First-principles data

Formula  System  Method  Remark  Result
clean Al(111)  surface Al atom (bonded to 9 Al, and to Co of the adsorbate; 0.2 Å above the adsorbate-free surface's top heavy atom; one of 3 alike) beside the adsorbed product of the step CoCp(CO)2 → Co(C5H5)(CO)* + CO*, coverage 0.91 per nm²  r²SCAN ΔSCF on r²SCAN+rVV10 geometries  its lab check passed, but had no case like this; the product may have lower forms  E$_B$(Al 2p3/2) (E$_F$ = 0, calibrated to one experimental line) 72.80 eV; Al 2p3/2 chemical shift referenced to the substrate's own Al 2p3/2 line 0.14 eV; initial-state term of ΔE$_B$(Al 2p3/2) relative to the substrate line 0.17 eV; core-hole screening contribution to the Al 2p3/2 BE shift relative to the substrate signal -0.03 eV
clean amorphous Al$_2$O$_3$  surface Al atom (bonded to 5 O; 2.5 Å below the adsorbate-free surface's top heavy atom) beside reacted ZnEt2 (split into C2H5Zn (on O) and C2H5 (on Al)), coverage 0.90 per nm²  r²SCAN ΔSCF on r²SCAN+rVV10 geometries  its lab check passed, but had no case like this; one small patch, and a learned potential made the glass; its calibration, in a metal, may not carry over; other products may be lower  E$_B$(Al 2p3/2) (adsorbate-free surface E$_{vac}$ = 0, calibrated to one experimental line) 80.52 eV